{"compound": "gallium phosphide GaP", "space_group": "F-43m", "system": "intrinsic SF on (111), 3% compressive strain normal to the plane, including the work done against the constant normal stress, periodic repeat of 52 Å", "method": "HSE06 on r2SCAN geometries", "remark": "not checked against measurements", "calculated band gap without the fault [eV]": 1.977}
{"compound": "gas-phase abstraction Ni(tmeda)Cl2 + SiH3 → Ni(tmeda)Cl + SiH3Cl", "system": "tmeda: tetramethylethylenediamine", "method": "PW6B95-D3(BJ)//ωB97X-D3(BJ) (ωB97X-V for some structures)", "remark": "the same calculation in ωB97M-V missed its lab check on activation energies; the saddle lies below the separated products", "activation enthalpy at 298 K (from separated reactants, doublet path) [kJ/mol]": -109.3}
{"compound": "AlH2/CoAl(110) with mixed Al/Co termination", "method": "optB88-vdW//rev-vdW-DF2", "remark": "the same calculation in rev-vdW-DF2 missed its lab check", "formation energy (against Al(s) and H2(g)) [eV]": -1.70}
{"compound": "2H-WS2", "space_group": "P63/mmc", "system": "interstitial Si", "method": "DD-RSH-CAM", "remark": "this charge state isn't settled", "distance from the Si atom to its nearest neighbour, S (charge +2) [Å]": 2.43, "distance from the Si atom to its nearest neighbour, S (charge +1) [Å]": 2.42, "distance from the Si atom to its nearest neighbour, S (charge -2) [Å]": 1.93}